DFT results

* La3 Sr1 (P4/mmm, No. 123): DFT-r2SCAN magnetic moment 0.0 μB/atom
* NaRuCl5 (C2/c): r²SCAN+rVV10 magnetic moment 0.0 μB/atom